DFT results

An O atom (bonded to 1 Ga and 2 Zn at 1.87 to 1.92 Å) in amorphous InGaZnO4 quenched at 270 K/ps (pristine, quenched model 8) was studied in r2SCAN with semicore states (remark: such values missed their lab check; a learned potential made the glass), where its oxygen-17 quadrupolar coupling C_Q equals 3.33 MHz.